Computed values

tetragonal Sc2IrPt(110) surface (P4/mmm, no. 123), thickness t = 9.1 Å; DFT (LDA) (remark: doubtful: it includes the strain energy of another functional's geometry); surface formation energy: 1.86 J/m^2
ZrInSb2 (Amm2), (010) surface, 4.0 Å film; MACE-MPA-0 (machine-learned potential); surface formation energy: 0.60 J/m^2
monoclinic Fe2Ir(110) surface (C2/m, no. 12), thickness t = 5.3 Å; HISS (remark: doubtful: it includes the strain energy of another functional's geometry); surface formation energy: 2.22 J/m^2
tetragonal ThPt2B2C(100) surface (I4/mmm, no. 139), thickness t = 5.7 Å; SOGGA (remark: doubtful: it includes the strain energy of another functional's geometry); surface formation energy: 2.41 J/m^2
tetragonal Mg3PtAu2(101) surface (P4/mmm, no. 123), thickness t = 12.1 Å; DFT (PBEsol); surface formation energy: 1.34 J/m^2
rhombohedral Cd5Se3Te2(010) surface (R3m, no. 160), thickness t = 6.6 Å; DFT (r2SCAN); surface formation energy: 0.32 J/m^2
rhombohedral Ru4Ir(10-11) surface (R-3m, no. 166), thickness t = 4.6 Å; hybrid DFT (HSE06) (remark: doubtful: it includes the strain energy of another functional's geometry); surface formation energy: 3.01 J/m^2
tetragonal NpRu2Si2(100) surface (I4/mmm, no. 139), thickness t = 4.1 Å; DFT (LDA); surface formation energy: 2.38 J/m^2
rhombohedral BaPdCuGa(11-20) surface (R3m, no. 160), thickness t = 4.4 Å; DFT (r2SCAN); surface formation energy: 0.82 J/m^2
Ca2BiAs (P4/mmm), (110) surface, 10.0 Å film; hybrid DFT (HSE06) (remark: doubtful: it includes the strain energy of another functional's geometry); surface formation energy: 0.54 J/m^2
tetragonal LuCuAs2(100) surface (P4/nmm, no. 129), thickness t = 5.7 Å; MACE-MPA-0 (machine-learned potential); surface formation energy: 1.08 J/m^2
elpasolite-type Cs2NaAlF6(110) surface, thickness t = 6.1 Å; hybrid DFT (HSE06); surface formation energy: 0.32 J/m^2
trigonal Mo2Al(10-11) surface (P-3m1, no. 164), thickness t = 6.6 Å; EAM (force field); surface formation energy: 2.23 J/m^2
Au2AgZn4 (R-3m), (10-11) surface, 3.7 Å film; HSEsol (remark: doubtful: it includes the strain energy of another functional's geometry); surface formation energy: 1.03 J/m^2
monoclinic GdRuO4(001) surface (P21/c, no. 14), thickness t = 3.6 Å; DFT (PBEsol) (remark: not the ground state); surface formation energy: 0.96 J/m^2
monoclinic B5As3Sb2(100) surface (C2, no. 5), thickness t = 15.7 Å; hybrid DFT (HSE06) (remark: doubtful: it includes the strain energy of another functional's geometry); surface formation energy: 1.78 J/m^2
orthorhombic TiWB2(110) surface (Amm2, no. 38), thickness t = 5.5 Å; DFT (PBEsol); surface formation energy: 3.60 J/m^2
tetragonal WVO4(001) surface (P-421m, no. 113), thickness t = 11.1 Å; MACE-MPA-0 (machine-learned potential); surface formation energy: 1.98 J/m^2
monoclinic PdAgO2(100) surface (C2/m, no. 12), thickness t = 5.7 Å; MACE-MPA-0 (machine-learned potential); surface formation energy: 0.83 J/m^2
tetragonal Zr3Te(110) surface (P4/mmm, no. 123), thickness t = 5.2 Å; hybrid DFT (HSE06) (remark: doubtful: it includes the strain energy of another functional's geometry); surface formation energy: 1.30 J/m^2
Co2Ni8Zn (C2/m), (100) surface, 6.1 Å film; hybrid DFT (HSE06) (remark: doubtful: it includes the strain energy of another functional's geometry); surface formation energy: 1.71 J/m^2
monoclinic NbVO5(010) surface (P21/m, no. 11), thickness t = 3.7 Å; vdW-DF (remark: doubtful: it includes the strain energy of another functional's geometry); surface formation energy: 0.59 J/m^2
BaTlAs (P3m1), (11-20) surface, 4.6 Å film; r2SCAN+D4; surface formation energy: 0.54 J/m^2
scheelite-type LuVO4(101) surface (I41/a, no. 88), thickness t = 4.5 Å; DFT (PBEsol); surface formation energy: 0.72 J/m^2
orthorhombic BaMg5Ga2(010) surface (Immm, no. 71), thickness t = 12.2 Å; HSE12 (remark: doubtful: it includes the strain energy of another functional's geometry); surface formation energy: 0.71 J/m^2
Ag2S (P212121), (001) surface, 10.6 Å film; PET-OMAD-S (machine-learned potential); surface formation energy: 0.41 J/m^2
BaCuSeF (P4/nmm), (100) surface, 8.3 Å film; DFT (PBEsol); surface formation energy: 0.43 J/m^2
monoclinic Ba6PtS5(010) surface (C2/m, no. 12), thickness t = 20.1 Å; DFT (r2SCAN); surface formation energy: 0.74 J/m^2
hexagonal Y2RhGa3(10-10) surface (P63/mmc, no. 194), thickness t = 4.7 Å; vdW-DF2 (remark: doubtful: it includes the strain energy of another functional's geometry); surface formation energy: 0.75 J/m^2
orthorhombic Ir5Rh4(001) surface (Immm, no. 71), thickness t = 5.7 Å; MACE-MPA-0 (machine-learned potential); surface formation energy: 2.79 J/m^2
CaY3Bi4 (P2/c), (010) surface, 8.8 Å film; MACE-MPA-0 (machine-learned potential); surface formation energy: 0.61 J/m^2
CsTlCu2Cl4 (I222), (010) surface, 7.9 Å film; r2SCAN+SOC (remark: doubtful: it includes the strain energy of another functional's geometry); surface formation energy: 0.11 J/m^2